Calculated properties

| Formula | Symmetry | Method | Theoretical density [g/cm³] | Mean distance to the closest neighbouring atom [Å] | Length of lattice vector a [Å] | c-axis length [Å] | Mean first-shell distance at the Na site [Å] |
|---|---|---|---|---|---|---|---|
| Na5Sr2As3 | I4/mmm, #139 | PBE | 2.948 | 3.149 | 5.172 | 21.69 | 3.376 |